Simulation summary

A Rh interstitial defect in monoclinic hafnia (P21/c) (net magnetization 1 μB (q = +2), 0 μB (q = +1)) was studied in HSE06 (remark: such values missed their lab check), where its emission width at 0 K (electron capture at charge +2) equals 0.50 eV.